- LiCu$_{2}$TaSe$_{2}$S$_{2}$ (P2): HSE06 E$_{mix}$ (ref. LiCu$_{2}$TaSe$_{4}$ and LiCu$_{2}$TaS$_{4}$, both P$\bar{4}$2m) -2.877 meV atom⁻¹